DFT results

Task: estimate the LDA+SOC result for γ′-TiCo3 (+3% biaxial strain in the (110) plane).
Answer: calculated band gap 0.00 eV

Q: What does PBEsol+DMFT give for RuCoIr6 in P4/mmm?
A: The calculated band gap is 0.00 eV.